Calculated properties

CuGe₃Te₄ [Cmmm] was studied in GGA-PBE, where its mean atomic volume equals 25.2 A^3/atom.

Within r²SCAN, In₃Al₃AsSb₅ [Pmm2] (-1% equibiaxial strain in (001)) is found to have a maximum distance from Sb to its first-shell neighbors of 2.800 Å and a perpendicular strain ε⊥ along the (001) normal of 1.020 %.

ordered RbCl₀.₆Br₀.₄ [Immm] was studied in HSE06@PBE, where its calculated VBM–CBM gap equals 5.69 eV.

ordered In₀.₁₂₅Ga₀.₇₅Sc₀.₁₂₅N [P4̄2m] was studied in DFT-LDA, where its calculated VBM–CBM gap equals 1.53 eV.